Simulation summary

Q: What does r2SCAN+rVV10 give for rhombohedral Th2CBr (R-3m)?
A: The calculated bandgap is 0.0 eV.

Q: What does DFT (r2SCAN) give for monoclinic calcium phosphide (C2/m)?
A: The average volume per atom is 27 A^3/atom.

Q: What does r2SCAN+rVV10 give for the monoclinic ReLaO4F2 (100) surface (P21/c)?
A: The surface formation energy is 0.4 J/m^2.

Task: estimate the r2SCAN+rVV10 result for rhombohedral Pt2Sr3Sb2I (R-3m).
Answer: compression modulus 51 GPa

Q: What does DFT (r2SCAN) give for tetragonal Al5Co2Zr (I4/mmm)?
A: The compression modulus is 132 GPa.

Task: estimate the hybrid DFT (HSE06) result for rhombohedral ReBaF6 (R-3m).
Answer: calculated bandgap 4.1 eV

Task: estimate the r2SCAN+rVV10 result for monoclinic SnPbP4N8 (Pc).
Answer: Young's modulus of elasticity 170 GPa

Q: What does DFT (r2SCAN) give for tetragonal AlZn5Pt2 (P4/mmm)?
A: The D_calc is 11.04 g cm⁻³, the formation energy with respect to competing phases is 39 meV per atom, the crystal binding energy relative to isolated atoms is 3.28 eV per atom and the density of states at the Fermi energy is 0.18 per eV per atom.

Q: What does DFT (LDA) give for monoclinic Tl2Cd4Hf6N3 (C2/m)?
A: The shear modulus of elasticity is 69 GPa and the Young's modulus of elasticity is 176 GPa.

Task: estimate the DFT (r2SCAN) result for PaCo2Si2 (I4/mmm).
Answer: average volume per atom 15 A^3/atom

Task: estimate the HSEsol result for tetragonal ZnRb2GeSe4 (I-42m).
Answer: magnetization M 0.0 μB/atom

Q: What does r2SCAN+rVV10 give for the (010) surface of Hg2Zn2Se3S (Pc)?
A: The surface formation energy is 0.4 J/m^2.

Task: estimate the r2SCAN+rVV10 result for orthorhombic Li4GeSe4 (Pnma).
Answer: compression modulus 31 GPa

Task: estimate the QSGW with the vertex result for orthorhombic IrSbS (Pmn21).
Answer: quasiparticle band gap from QSGW including vertex corrections 0.97 eV and vertex-corrected QSGW direct band gap 1.59 eV

Q: What does DFT (r2SCAN) give for the (111) surface of K3Gd3O5NH (C2/m)?
A: The surface formation energy is 0.6 J/m^2.

Q: What does r2SCAN+D4 give for monoclinic Ag14Li3IBr18 (Cm)?
A: The heat of formation is -0.6 eV per atom.